orthorhombic Zn3Rh4La2 (Cmce) by DFT-r2SCAN => formation energy -0.64 eV per atom
trigonal potassium indium tungstate (KInW2O8) (P-3m1) by DFT-r2SCAN => formation energy -2.24 eV per atom
Sc4CP2 (Pbam) by DFT-PBEsol => formation energy -1.13 eV per atom
Li2BaPb3 (P6/mmm) by DFT-PBEsol => formation energy -0.43 eV per atom